First-principles data

Task: estimate the LAK on r2SCAN geometries result for an O atom (bonded to 1 In, 1 Ga and 1 Zn; 2.74 Å from the defect) at an O vacancy (charge +2; the missing O was bonded to 1 In and 2 Ga; nearest metals In at 2.1 Å, Ga at 2.6 Å, Ga at 2.7 Å, Ga at 2.8 Å and Zn at 3.0 Å) in amorphous InGaZnO4 (remark: such values missed their lab check; a learned potential made the glass; includes a lasting rearrangement of the glass).
Answer: electric quadrupole coupling constant C_Q of the O-17 nucleus 5.60 MHz